PBE+D3(BJ) gives a sheet of YCI (C2/m) (1 layer) a cleavage energy of 0.3 J m⁻².
optB86b-vdW gives an atomically thin sheet of rhombohedral TiPS3 (R-3) (1 layer) (remark: doubtful: it includes the strain energy of another functional's geometry) a cleavage energy of 0.4 J m⁻².
PET-MAD-S 1.6+D3(BJ) (machine-learned potential) gives an atomically thin sheet of monoclinic W2Mo2S5Se3 (Cm) (2 layers) a cleavage energy of 0.5 J m⁻².
rev-vdW-DF2 gives an atomically thin sheet of α-SnSe (3 layers) a cleavage energy of 0.5 J m⁻².